Calculated properties

Crystal & Theory & Remark & Adsorption energy from the free atom (negative if bound) [eV] \\
\hline
Ga on graphene (one adsorbed atom) & DFT-PBEsol & the same calculation in r2SCAN+rVV10 missed its lab check on metal adatoms & -1.119 \\